Task: estimate the r2SCAN+rVV10 result for barium nitride (P-3m1, No. 164).
Answer: ε′(633 nm) 2.4 and ε″(633 nm) 5.0

Task: estimate the r²SCAN result for ZnPd3La2As4 (P-4m2, No. 115).
Answer: ε′(633 nm) 5.5 and ε″(633 nm) 15

Q: What does r²SCAN give for Ga3AuSr2Ge4 (P-4m2, No. 115)?
A: The ε′(633 nm) is 3.3 and the ε″(633 nm) is 23.

Task: estimate the r²SCAN result for PtRhSr (Imma, No. 74).
Answer: ε′(633 nm) -10 and ε″(633 nm) 19

Q: What does r²SCAN give for NbZr2 (C2/m, No. 12)?
A: The ε′(633 nm) is -4.3 and the ε″(633 nm) is 17.

Q: What does r²SCAN give for Ir2Ni2W3 (Cmmm, No. 65)?
A: The ε′(633 nm) is -0.71 and the ε″(633 nm) is 34.

Q: What does r²SCAN give for InAu6Y2 (C2/m, No. 12)?
A: The ε′(633 nm) is -7.5 and the ε″(633 nm) is 18.

Task: estimate the r²SCAN result for Sn2CuNi4Y (R-3m, No. 166).
Answer: ε′(633 nm) -5.3 and ε″(633 nm) 15

Q: What does r²SCAN give for Sn6Co4Ca (I-42m, No. 121)?
A: The ε′(633 nm) is 15 and the ε″(633 nm) is 23.

Task: estimate the r²SCAN result for YAu3Zn3 (R-3).
Answer: ε′(633 nm) -2.9 and ε″(633 nm) 27

Q: What does r²SCAN give for Au2RhTa (I-4m2, No. 119)?
A: The ε′(633 nm) is 16 and the ε″(633 nm) is 24.

Task: estimate the r²SCAN result for Ga3IrScY2Ge2 (Amm2, No. 38).
Answer: ε′(633 nm) 11 and ε″(633 nm) 25

Q: What does r²SCAN give for AgMg14Sc (P4/mmm, No. 123)?
A: The ε′(633 nm) is -27 and the ε″(633 nm) is 17.

Q: What does r²SCAN give for VRuRhGa (F-43m)?
A: The ε′(633 nm) is 15 and the ε″(633 nm) is 33.

Q: What does r²SCAN give for Ga2AuPd8 (Immm, No. 71)?
A: The ε′(633 nm) is -9.0 and the ε″(633 nm) is 21.

Task: estimate the r²SCAN result for IrMoVTi (F-43m, No. 216).
Answer: ε′(633 nm) -2.8 and ε″(633 nm) 33